compound	method	remark	d$_{min}$(Ru–Al), adsorbate Ru to surface Al [Å]	shortest Ru_ads–Ru_surf distance [Å]	d$_{min}$(F–Al), adsorbate F to surface Al [Å]	d$_{max}$(Ru-F) within the adsorbate [Å]
RuF3 adsorbed on Al-terminated RuAl(100)	rev-vdW-DF2	some starts fell apart, so it may be short-lived	2.53	3.09	1.77	2.13